GW (G₀W₀@r²SCAN) run on monoclinic YCuS₂ (P2/m) finished: calculated E_g (direct) = 2.228 eV
hybrid DFT (HSE06) run on tetragonal Sr₂AlO₄ (I4/mmm) (remark: doubtful: the average over energy may be far from the value at the Fermi level itself, and can even change the other way) finished: electronic DOS in a window of about ±0.2 eV centered on the Fermi energy = 0.665 states/eV per atom
MACE-MPA-0 (machine-learned potential) run on monoclinic Cd₃In₃P₃Se₂S (Cm) finished: mean atomic volume = 27.4 Å³/atom
DD-r²SCANH run on SnGe3O4 (P1), +2.25% biaxial strain in the (001) plane finished: calculated E_g (direct) = 2.850 eV
hybrid DFT (HSE06) run on tetragonal Y₄Ti₄Ga₃Ge (I4mm), in the Y₄Ti₄Si₃Ge lattice finished: calculated electronic band gap = 0.00 eV
BEEF-vdW run on LaNaOS (P4/nmm) finished: minimum optical phonon frequency ω_min at the Γ point (imaginary modes negative) = 69.89 1/cm
PET-OMAD-S (machine-learned potential) run on orthorhombic Ag₂CdZrSe₂Te₂ (Fmm2) finished: shear modulus (VRH average) = 5.18 GPa, E_VRH = 15.00 GPa, Hill-averaged Poisson ratio = 0.447, v_L (polycrystal) = 3.055 km/s, polycrystalline shear wave velocity = 0.944 km/s, Debye temperature Θ_D from the average sound velocity = 103.4 K
DFT (r2SCAN) run on tetragonal Cr₂Mn₃Al (P4/mmm) finished: cell length a = 2.809 Å, length of lattice vector c = 8.530 Å, density ρ = 7.297 g/cm3, average nearest-neighbor distance ⟨d_NN⟩ = 2.397 Å, shortest center-to-vertex distance in the Al coordination polyhedron = 2.533 Å, longest Al–X distance (X = first-shell neighbor) = 2.825 Å
BLYP run on hexagonal Al₃NP₂ (P6₃mc) (remark: doubtful: the gap is so narrow that the bands may be inverted) finished: reciprocal of the direction-averaged inverse hole effective mass = 0.414 m₀
PBEsol+DMFT run on tetragonal Bi₂CuO₄ (P4/ncc) (remark: not the ground state) finished: largest screened d-shell local moment in the paramagnetic phase = 0.813 μB, largest instantaneous d-electron local moment = 0.929 μB
TASK run on tetragonal Cs₂MgI₄ (I4/mmm) finished: calculated E_g (direct) = 4.992 eV
mBEEF run on Ga2AlSb2As (Imm2) finished: reciprocal of the direction-averaged inverse hole effective mass = 0.125 m₀
DFT (r2SCAN) run on trigonal Pd₂AuSbSn (P3m1) finished: ρλ figure of merit for c-axis transport = 14.73 10⁻¹⁶ Ω m²
r²SCAN+D3(BJ)-ATM run on hexagonal SrZnOTe (P6₃mc), ε_biax = -0.75% in the (101̄0) plane finished: mean high-frequency relative permittivity = 5.472, n_avg (long-wavelength limit, mean over directions) = 2.339
DFT (LDA) run on cubic HfSiO₄ (F4̄3m) finished: E_form = -3.23 eV per atom; vs measured: HfSiO4 (hafnon (zircon structure), I41/amd): formation enthalpy = -2050.6 kJ/mol (298 K, drop solution calorimetry)
DFT-PBEsol run on tetragonal AlTlP₂ (I4̄2d) finished: calculated E_g (direct) = 0.939 eV